According to HSE06 on r2SCAN geometries, InGaZnO$_4$ (space group R3m) doped with 1.4×10²¹ cm⁻³ Ce on 11.1% of the Zn sites (Ga and Zn on separate crystal planes, periodically arranged neutral dopants, cell fixed to the undoped r2SCAN one, spin-orbit interaction omitted) (remark: not checked against measurements) has a dopant scattering potential for electrons (rms matrix element times cell volume, between states 0.73 Å⁻¹ apart and 1.51 eV from the band edge) of 9 eV Å³.

At the BEEF-vdW + harmonic transition-state theory on rescaled rev-vdW-DF2 geometries and vibrations level, diffusion of O toward the bulk at the Si/Ti-terminated TiSi(210) surface (axes b < c < a, 1.0 O atoms/nm², from its most stable site up to 2.15 Å deep to that 2.15 to 4.3 Å deep) (remark: not checked against measurements; a host atom moved far off its site) shows a log10 of the rate constant in s⁻¹ (200 °C) of 0.3, a log10 of the rate constant in s⁻¹ (300 °C) of 2.5 and a log10 of the rate constant in s⁻¹ (400 °C) of 4.0.

At the PBEsol on HSE06 geometries level, an N vacancy (charge +1; 1.2 Å into the amorphous Si3N4 from the interface; nearest its centre are Si at 1.6 Å, Si at 1.7 Å and N at 2.6 Å) in a stack of Si3N4 on Si(111) (remark: atoms' shifts narrowly missed their lab check; one small model of the interface; atoms move off their sites) shows an initial-state Si 2p binding-energy shift caused by the defect (one atom 1.6 Å from the defect's centre) of 0.03 eV, an initial-state Si 2p binding-energy shift caused by the defect (one atom 1.7 Å from the defect's centre) of 0.37 eV, an initial-state N 1s binding-energy shift caused by the defect (one atom 2.6 Å from the defect's centre) of 0.67 eV, an initial-state Si 2p binding-energy shift caused by the defect (one atom 2.9 Å from the defect's centre) of 0.38 eV, an initial-state N 1s binding-energy shift caused by the defect (one atom 3.0 Å from the defect's centre, the lower in value of 2 sorts there) of 0.16 eV and an initial-state N 1s binding-energy shift caused by the defect (one atom 3.0 Å from the defect's centre, the higher in value of 2 sorts there) of 0.33 eV.

According to rev-vdW-DF2, gaseous Ga2(CH2SiMe3)4(OSiMe3)2 (CH2SiMe3 has SMILES C[Si](C)(C)[CH2-]) (from the P$\bar{1}$ crystal, 2 f.u. per primitive cell, hypothetical, assumed isostructural with the In analogue) has a dipole moment of 0.23 D, a mean Ga-O bond length of 1.996 Å and a mean Ga-C bond length of 1.977 Å.

According to optB86b-vdW on r2SCAN geometries, Y diffusing by the vacancy mechanism in nickel monoaluminide (NiAl) (No. 221) (substituting for Al, as a complex with a vacant Al site) (remark: not checked against measurements; in the lowest pair an atom of Ni has filled the Al vacancy and left its own site empty) has a solute-vacancy binding energy (positive if they attract) of 0.82 eV.

At the optB88-vdW//rev-vdW-DF2 level, Mo(N(CH$_3$)$_2$)4 adsorbed on Al-precovered Mo(321) (5.4 Al/nm²) (A = 1.67 nm²) (remark: the same calculation in rev-vdW-DF2 missed its lab check on clean surfaces; an adsorbed state may be short-lived; the clean surface was searched harder than the layer) shows a change in adsorption energy from the clean surface (positive if weaker) of 1.51 eV.

At the DD-PBE0 on HSE06 geometries level, the V$_{La}$-Hf$_{La}$ complex in A-lanthanum oxide (charge -3, spin 1/2, about C1 symmetry, nucleus: La with 7 O at 2.39 to 2.74 Å, 3.88 Å from the atom with the most spin) (remark: not fully relaxed; probably depends on the cell's size) shows a net spin on the atom (in its Voronoi cell) of 0.102 electrons.

According to RPBE, GB diffusion of Ti in the Σ5 (310)[001] symmetric tilt GB of fcc Rh (remark: the same calculation in r2SCAN missed its lab check) has an energy of the substitutional Ti above the most stable state of Ti there of 0.00 eV and an energy of the Ti interstitial or interstitialcy above the most stable state of Ti there of 0.99 eV.

According to r2SCAN+rVV10, the reaction Si-O + H2S → Si-SH + H-O of one molecule with one Si-O bond in B- and P-doped silica glass with B:P:Si = 3:2:14 (simulated as Si$_{28}$B$_6$P$_4$O$_{75}$) (at one 1.6 Å bond selected for low product energy, attacked Si coordinated by 4 O, leaving O by 1 B and 1 Si, Si–O–B angle 140°) (remark: the glass is a bond-switching model) has a calculated gap of the cell at Γ (before the molecule comes) of 5.61 eV, a calculated gap of the cell at Γ (with the molecule beside it, before it reacts) of 4.56 eV, a calculated gap of the cell at Γ (at the transition state) of 4.85 eV and a calculated gap of the cell at Γ (in the product) of 5.14 eV.

At the PBEsol level, the band of the antisymmetric Mg-O stretch of O bonded to Hf and three Mg (one mode per cell) at the reacting site after the step O-H* + Hf(NMe2)4 → O-Hf(NMe2)3* + HNMe2 on hydroxyl-terminated MgO(111) (bridging OH, 13.1 nm⁻²) (simulation cell of 0.9 nm²) (remark: the product may have lower forms) shows a mean length of the stretching bonds of 2.027 Å.

According to r2SCAN, a-In-Sn-Zn-O (In:Sn:Zn = 4:1:1) containing an H_i defect (N = 150 atoms, sample 1) (remark: a learned potential made the glass; not checked against measurements) has a mean energy over all O sites, relative to the most stable form found (charge +1) of 0.77 eV and a standard deviation of the energy over all O sites (charge +1) of 0.37 eV.

At the r2SCAN on HSE06 geometries level, Sc on Hf's site next to Sr on Hf's site in HfZrO4 (Pc) (polar orthorhombic phase, Hf and Zr in alternate (001) planes, charge 0, spin 1/2, about C1 symmetry, nucleus: Hf with 7 O at 2.02 to 2.24 Å, 2.1 Å from the atom with the most spin) (remark: a lower, rearranged state exists) shows a net spin on the atom (in its Voronoi cell) of -0.012 electrons.

At the r2SCAN+rVV10 level, a parallel bilayer of CdI2-type ZnCl2 on GaS with its upper layer shifted 1/6 of the cell's long diagonal from AbbA AbC stacking (planes lettered upward from the bottom, anions in caps, common lattice by strain, AbbA BcA registry at 1/3) (remark: not checked against measurements) shows an energy relative to AbbA BcA stacking of 33.17 meV per unit cell, an interlayer spacing between the facing atomic planes of 3.483 Å and an electrostatic potential step (vacuum above minus below) of 45.4 mV.

At the HSE06 on r2SCAN geometries level, an O atom (neighbours Ga at 1.83 Å (which has 4 O), Ga at 1.83 Å (3 O), Zn at 1.99 Å (4 O); 3.3 Å from the defect) at an O vacancy (charge +1; the missing O was bonded to 2 Ga and 1 Zn; nearest metals Ga at 1.8 Å, Zn at 1.9 Å, Ga at 2.2 Å, Ga at 2.7 Å and Zn at 3.3 Å) in amorphous Ga-Zn mixed oxide with a molar Ga-to-Zn ratio of 2:1 (remark: a learned potential made the glass; this form is never the stable one in HSE06) shows a net s spin on the atom (in its PAW sphere) of 0.006 electrons and a net p spin on the atom (in its PAW sphere) of 0.055 electrons.

According to r2SCAN, Li$_{Al}$ in purple plague (AuAl$_2$) (No. 225) (element-rich limits at μ$_i$ = μ$_i$(pure element) or where a vacancy formation energy reaches zero, other compounds neglected) (remark: not checked against measurements) has a solution energy (Au-rich, Li from bulk Li) of -0.48 eV and a solution energy (Al-rich, Li from bulk Li) of 0.24 eV.

According to B3LYP-D4/C-PCM, the first transition state in the aqueous cleavage of the Ga-O bond of Ga(OH)2(H2O)-OZn(OH)(H2O)2 (a cluster model of an oxide of In, Ga, Zn or Sn, such as IGZO or ITO) by HCl (3 further explicit waters, etchant at 1 mol/L, its parts already together, a path on which the metal first binds the new group; at this point: Ga-Cl forms) has a magnitude of the imaginary frequency of 38 cm-1.

According to DLPNO-CCSD(T)/CBS//B3LYP-D4 plus ωB97M-V/SMD solvation, the rupture of the B–O bond of B(OH)$_2$-OSi(OH)$_3$ (a molecular model of borosilicate glass) by the OH⁻ anion in water (1 M etchant, 2 more waters treated explicitly, associative channel) (remark: this method missed its lab check) has a Gibbs energy of the reactant complex relative to the separated reactants (25 °C) of -39.4 kJ/mol, a Gibbs energy of the first transition state relative to the separated reactants (B-O forms, 25 °C) of 9.7 kJ/mol, a Gibbs energy of the first intermediate relative to the separated reactants (adduct, 25 °C) of 8.7 kJ/mol, a Gibbs energy of the second intermediate relative to the separated reactants (adduct, 25 °C) of -40.0 kJ/mol, a Gibbs energy of the third transition state relative to the separated reactants (B-O breaks, 25 °C) of 11.8 kJ/mol and a Gibbs energy of the product complex relative to the separated reactants (25 °C) of -34.0 kJ/mol.

At the r2SCAN level, an O atom (bonded to 3 Ga; 3.88 Å from the defect) at an O vacancy holding two H (charge +2; as one H on metal and a hydroxyl; the missing O was bonded to 2 Ga and 1 Zn; nearest metals Ga at 1.8 Å, Ga at 1.9 Å, Zn at 2.6 Å, Ga at 2.9 Å and Ga at 3.7 Å) in amorphous multicomponent oxide with In, Ga and Zn cations in a mole ratio of 1:4:1 (remark: not checked against measurements; a learned potential made the glass; without the cell's charged background, about 0.2 eV higher per unit of positive charge; with the core hole its sign may differ) shows an initial-state O 1s binding-energy shift (relative to its element's mean in the defect-free film) of 0.71 eV and an initial-state O 1s binding-energy shift (relative to the same atom without the defect) of 0.11 eV.

According to HSE06, an O vacancy near the interface of HfO2/SiO2 on Si(001) (model 2) (located 0.3 Å into the amorphous HfO$_2$ film from interface 3, the second SiO$_2$/HfO$_2$ interface, bonded to 3 Hf atoms) (remark: one site in one model; a metastable level; this method missed its lab check) has a mass-weighted displacement ΔQ between the charge states (+1/0) of 5.5 amu^½ Å.

According to harmonic transition-state theory on r2SCAN+rVV10//rev-vdW-DF2, Co(CO)$_3$(NO)* → Co(CO)$_2$(NO)* + CO* over CoAl(110) terminated by Al and Co, CO precoverage 4.4 nm⁻² (A = 0.91 nm²) (remark: the same calculation in rev-vdW-DF2 missed its lab check on clean surfaces' barriers; no saddle was found on the path; the slab's lower magnetic state isn't used; may be too fast, as any rise to the separated fragments isn't counted) has a log10 of the reaction probability per collision from the gas (300 °C, if the layer doesn't block it) of 0.0.

At the r2SCAN+rVV10 level, the reaction Ta-O + HBr → Ta-Br + H-O of one molecule with one Ta-O bond in amorphous Ta2O5 (at one 2.01 Å bond picked for a low transition state, with the attacked Ta bonded to 5 O, and the leaving O to 3 Ta at angles of 100° and 141° to the bond, before the molecule comes) (remark: a learned potential made the glass) shows a Bader charge of the attacked Ta of 2.91 e and a Bader charge of the leaving O of -1.26 e.

At the r2SCAN level, C on Ga's site with added H near the interface of Al2O3 on GaN(0001) (Ga-face GaN(0001)/Al$_2$O$_3$, interface no. 1, 3.3 Å on the GaN side) (remark: one site in one model; one charge is only metastable; the passivant doesn't stay bonded at the defect; includes a wider rearrangement of the stack; the same calculation in HSE06 missed its lab check) shows a transition level above valence band of GaN (+3/+2) of -0.69 eV.

According to PBEsol on HSE06 geometries, the W$_{Hf}$-Sc$_{Hf}$ complex in baddeleyite-type hafnium oxide (charge +2, spin 1/2, about C1 symmetry, nucleus: O with 2 Hf at 2.14 to 2.25 Å and 1 Sc at 2.18 Å, with the most spin) has an isotropic ¹⁷O hyperfine coupling a of -17.9 MHz, an axial ¹⁷O hyperfine coupling b (A∥ = a + 2b) of -72.0 MHz, a quadrupole coupling eQVzz/h of ¹⁷O of -7.71 MHz and a net spin on the atom (in its Voronoi cell) of 0.499 electrons.

According to HSE06 on r2SCAN+rVV10 geometries, a CuInP2S6-type monolayer of AgLaP2Se6 (relaxed from a polar start, dipole pointing down) (remark: not checked against measurements; another form is lower than the polar one) has a valence band maximum relative to the vacuum above (at Γ) of -6.534 eV and a conduction band minimum relative to the vacuum above (at K) of -3.852 eV.